- iPrOH adsorbed on Ru(0001), with a full layer of H in fcc hollows, molecularly adsorbed at 0.99 per nm²: r2SCAN+rVV10 (remark: not checked against measurements) binding energy to the surface (negative if bound) -0.43 eV
- p(2×2)-O/Ir(111) (0.25 ML, fcc hollow), surface Ir atom (bonded to 9 Ir, and to O of the adsorbate; 1.2 Å below the adsorbate-free surface's top heavy atom; one of 2 alike) beside reacted O3 (split into O2 (on Ir) and O (on Ir)), adsorbed at a surface density of 0.98 × 10¹⁴ per cm²: RPBE ΔSCF on r2SCAN+rVV10 geometries (remark: other products may be lower) Ir 4f7/2 core-level binding energy relative to EF (calibrated against one experimental peak) 60.49 eV, Ir 4f7/2 core-level shift with respect to the substrate line -0.32 eV
- Si(001)-(2×1):Cl with rebonded SB steps, reaction SiH3(g) + Cl* → SiH3Cl(g) (abstraction by a radical) at a surface Si atom that is rebonded to a step, 4.73 nm² supercell: transition-state theory on r2SCAN+rVV10 (remark: this method missed its lab check on barriers; a barrierless path may exist) common logarithm of the barrier-crossing frequency per free site, in s⁻¹, from the gas at 1 Torr and 800 °C 4.5, common logarithm of the barrier-crossing frequency per free site, in s⁻¹, from the gas at 1 Torr and 1000 °C 4.3
- second transition state in the aqueous oxidation of the Si-As bond of Si(OH)3-AsH2 (a cluster model of arsenic-doped silicon) by peracetic acid, 3 further explicit waters, etchant at 1 mol/L, multistep oxidation; at this point: Si-O forms: B3LYP-D4/C-PCM interatomic distance r(Si-As) for the bond to the departing group 2.418 Å, imaginary frequency (absolute value) 115 cm⁻¹, interatomic distance r(Si-O) for the developing bond 2.281 Å, ∠(forming bond, bond to LG) 68 °
- Hf_W + H adatom pair in a suspended 2H-WS2 monolayer: dielectric-dependent range-separated hybrid r2SCAN most stable charge state for EF at midgap -1 e, maximum stable charge state 1 e, lower end of the range of stable charges -1 e
- amorphous Ga2O3, O atom (bonded to 3 Ga at 1.83 to 2.22 Å), defect-free, quenched sample 4: r2SCAN meta-GGA (remark: such values missed their lab check; a learned potential made the glass) C_Q(¹⁷O) 5.55 MHz, ηQ 0.41
- Ta3AlC2 MAX phase, structure optimized with r2SCAN: PBEsol + Boltzmann transport with a constant mean free path (remark: not checked against measurements) orbital MR (B ⊥ I, Bλ = 100 T nm, three-axis average) 6.5 %, orbital MR (B ⊥ I, Bλ = 1000 T nm, three-axis average) 230 %, longitudinal Lorentz-force magnetoresistance Δρ/ρ0 (three-axis mean, B × mean free path = 100 T nm) 1.9 %, longitudinal Lorentz-force magnetoresistance Δρ/ρ0 (three-axis mean, B × mean free path = 1000 T nm) 17 %
- Si(OH)(OtBu)3 adsorbed on bare Cu(111), molecularly adsorbed at 0.67 per nm²: r2SCAN+rVV10 closest bonding distance of adsorbate O to surface Cu 2.11 Å, largest adsorption-induced change in Si-O bond length 0.027 Å, largest adsorption-induced change in C-O bond length 0.013 Å
- clean β-Si3N4(0001) surface, C atom (in C4H11NSi; bonded to 2 H and Si, and to Si of the surface) of reacted SiMe3(NMe2) (split into C4H11NSi (on N and Si), H (on N) and CH3 (on Si)), adsorbed at a surface density of 0.67 × 10¹⁴ per cm²: r2SCAN on r2SCAN+rVV10 geometries (remark: the surface is metastable, as it has a lower form; other products may be lower) net Bader charge of the carbon atom in the ground state -1.30 e, Bader charge of C with the core hole (hole charge included) -1.62 e, Bader electrons gained by the adsorbate upon core-hole creation (overestimates the charge transfer) 0.30
- gas-phase reaction PH2(hmds) → PH2 + hmds, hmds: bis(trimethylsilyl)amido: ωB97M(2)//PBE0-D3(BJ) (remark: not checked against measurements) bond-breaking enthalpy at 298 K 342.4 kJ/mol
- F⁻ attack on the germanium model cluster GeH(OH)2-GeH3 with Ge–Ge bond rupture in aqueous solution, associative pathway, 3 additional explicit waters, etchant concentration 1 mol/L: PBE0-D3(BJ)/SMD//B3LYP-D4 (remark: this method missed its lab check) relative Gibbs energy of the pre-reactive complex (25 °C, separated reactants as zero) 24.8 kJ/mol, Gibbs free energy of the first intermediate (adduct) relative to the separated reactants at 25 °C 49.0 kJ/mol, relative Gibbs energy of TS2 (Ge-Ge cleavage, 25 °C, separated reactants = 0) 111.6 kJ/mol, G(INT2) − G(separated reactants) at 25 °C (bond broken, new group on the center) 107.5 kJ/mol, Gibbs free energy of TS3 (Ge-O bond formation) relative to the separated reactants at 25 °C 116.5 kJ/mol, ΔG(INT3) vs. separated reactants (bond broken, new group on the center, 25 °C) 111.4 kJ/mol
- zincblende indium phosphide (space group F-43m, #216), Ga_{P} center, overall spin moment 3 μB when the defect charge is +1, 2 μB when it is 0: r2SCAN meta-GGA (remark: the same atoms are lower as another defect; the spin is unsure; such values missed their lab check) emission FWHM at 0 K for electron capture in charge state +1 0.16 eV
- the reaction H2* + Cl* → HCl* + H* on Al/Ni-terminated NiAl(110): harmonic transition-state theory on rev-vdW-DF2 (remark: this method missed its lab check on barriers; DFT didn't follow the whole path) log10 of the forward rate constant in s⁻¹ at 200 °C, per site at unit coverages 2.3, log10 of the forward rate constant in s⁻¹ at 300 °C, per site at unit coverages 3.7, log10 of the forward rate constant in s⁻¹ at 400 °C, per site at unit coverages 4.6, base-10 logarithm of the per-site reverse rate constant in s⁻¹ at 300 °C and unit coverages 10.0
- single Ag adatom on 4H-SiC(0001), with one H on each top Si atom, no reaction with the surface: DFT (PBEsol) (remark: the same calculation in r2SCAN+rVV10 missed its lab check) binding energy relative to the free atom (positive = bound) 0.40 eV
- hydroxylated monoclinic ZrO2(-111) with 4.5 bridging OH nm⁻², reaction Hf(MeCp)2Me(OMe) → Hf(MeCp)2(OMe)* + Me* (Hf(MeCp)2Me(OMe) = methoxo(methyl)bis(methylcyclopentadienyl)hafnium), surface cell area 1.33 nm²: rev-vdW-DF2//r2SCAN+rVV10 (remark: not checked against measurements) reaction energy from the separated reactants to the adsorbed products -1.05 eV
- Mn at the coincidence interface of Cu(111) with Al-terminated wurtzite AlN(0001), one solute atom per 0.72 nm², matched at 13:9 surface cells, rotated by 13.9°, AlN strained by -2.2% and -2.2%: r2SCAN meta-GGA (remark: not checked against measurements; an idealized interface, with no sites tried inside the AlN) E_seg,min (from a bulk Cu substitutional site, negative if bound) -0.08 eV